Computed values

Task: estimate the rev-vdW-DF2//r2SCAN+rVV10 result for the reaction Cl(g) → Cl(surface) on In0.5Ga0.5As(110) slab, initially bare, with Cl surface coverage of 2.7 atoms per square nanometre (1.46 nm² surface cell) (remark: r2SCAN+rVV10 missed its lab check on metals; a rebuilt layer, which a real surface needn't reach; the alloy is an ordered stand-in).
Answer: mean energy of reaction for building up this coverage from zero -3.24 eV

Task: estimate the r2SCAN+rVV10 result for the reaction H2S(g) → S(surface) + H2(g) on S-adsorbed Rh(111) (θ = 8.0 S/nm², initially adsorbate-free surface) (0.75 nm² surface cell) (remark: this method missed its lab check; r2SCAN+rVV10's magnetism here may be an artefact).
Answer: mean energy of reaction for building up this coverage from zero -1.89 eV

Task: estimate the rev-vdW-DF2//r2SCAN+rVV10 result for the reaction O(g) → O(surface) on O adsorbed at 21.7 per nm² on Cl-terminated Ge(111) (one Cl on each top Ge) (1.25 nm² surface cell) (remark: r2SCAN+rVV10 missed its lab check on metals; a rebuilt layer, which a real surface needn't reach).
Answer: mean energy of reaction for building up this coverage from zero -5.45 eV

Task: estimate the rev-vdW-DF2//r2SCAN+rVV10 result for the reaction 1/2 I2(g) → I(surface) on I-adsorbed W(110) (θ = 7.1 I/nm², initially adsorbate-free surface) (0.85 nm² surface cell) (remark: r2SCAN+rVV10 missed its lab check).
Answer: mean energy of reaction for building up this coverage from zero -2.10 eV and average reaction energy from 4.7 per nm² to this coverage -1.35 eV